First-principles data

Compound	Space group	Case	Functional	Remark	Result	experiment
tetragonal gamma-LiAlO2	-	(001) facet, 6.3 Å film	DFT-LDA	-	ionization energy 6.7 eV	-
ScAlN2	P-3m1	Ti substituting for Sc (site 1 of 2), 1 in 12	GGA-PBE	-	calculated widest gap near the Fermi level 0.212 eV; calculated gap between filled and empty levels 0.000 eV	-
Ga5PAs4	R3m	(11-20) surface, 7.9 Å film	MACE-MPA-0 (machine-learned potential)	-	surface energy 0.6 J/m²	-
TiSnSSe3	Pm	-	r2SCAN+D3(BJ)	-	formation energy -0.9 eV per atom	-
Ru3Ga	P63/mmc	neutral Ru-on-Ga antisite, 24-atom cell, Ga-rich	PET-MAD-S 1.6 (machine-learned potential)	-	formation energy -0.7 eV	-
ScTiN2	R-3m	neutral Sc-site vacancy, 28-atom cell, from the pure elements	PW91	doubtful: it includes the strain energy of another functional's geometry	formation energy 4.2 eV	-
anti-Ruddlesden–Popper Ca4As2O	I4/mmm	-	HSE	-	calculated band gap 1.9 eV	-
SC16 GaAs	Pa-3	(001) surface, 3.5 Å film	DFT-LDA	doubtful: it includes the strain energy of another functional's geometry	surface energy 0.5 J/m²	GaAs (F-43m): surface energy = 0.73 J/m² (single crystal, (110) face, indentation bend fracture)
o-P2O5	-	neutral O-site vacancy (site 3 of 3), 42-atom cell	HSE06@PBE	-	calculated widest gap near the Fermi level 5.957 eV; calculated gap between filled and empty levels 5.957 eV	undoped P2O5 (amorphous): optical gap = 8.6 eV (UV absorption edge)
WP	P-6m2	neutral interstitial P, 36-atom cell, P-rich	r²SCAN	-	formation energy 5.7 eV	-
orthorhombic MgSiN2	Pna21	neutral Si-on-Mg antisite, 32-atom cell	r²SCAN	-	mean outward shift of the defect site's first shell of neighbours 0.091 Å; largest shift of a host atom 0.776 Å	-
GaAlSb2	Cm	(010) surface, 4.4 Å film	DFT-LDA	-	ionization energy 5.1 eV	-
Na2PtH4	I4/mmm	-	r²SCAN	doubtful	hole mass (harmonic mean over directions) 2.382 m_e	-
HfMoZrTiO8	P2	-	PET-OMat-S (machine-learned potential)	-	transverse speed of sound in a polycrystal 2.751 km/s; elastic Debye temperature 388.8 K	-
anhydrite (CaSO4)	Cmcm	(100) facet, 7.0 Å film	r²SCAN	-	calculated band gap 6.5 eV	-
zinc-blende GaSb	F-43m	(110) facet, 13.0 Å film	GGA-PBEsol	-	electron affinity 4.1 eV	electron affinity = 4.06 eV (single crystal, (110) face, photoelectric threshold minus gap)
diamond cubic Si	Fd-3m	(111) facet, 6.3 Å film, hydrogen-capped	TPSS	-	electron affinity 3.5 eV	-
CuBiTeSe	Pmc21	-	PW91	doubtful: it includes the strain energy of another functional's geometry	formation energy -0.2 eV per atom	-
NiFe	R-3m	(10-10) facet, 4.4 Å film	GGA-PBE	-	work function 4.6 eV	-
ordered Ba0.5Ca0.5Ga2P2	P-3m1	neutral interstitial Ca, 30-atom cell	GGA-PBE	-	largest shift of a host atom 0.284 Å	-
LiBiO3	R-3	neutral Bi vacancy, 40-atom cell, from the pure elements	r2SCAN+rVV10	-	formation energy 10.0 eV	-
LaRh2InSb	I4mm	(100) facet, 6.6 Å film	GGA-PBEsol	-	density of states within about 0.2 eV of the Fermi level 0.506 states/eV per atom	-
Hf2ZrCN2	I4mm	Ti substituting for Hf (next to 1 C and 5 N), 10% Ti	TPSS	-	density of states within about 0.4 eV of the Fermi level 0.249 states/eV per atom	-
Pb2Si3C5	C2	(100) surface, 15.0 Å film	r2SCAN+rVV10	-	ionization energy 4.2 eV	-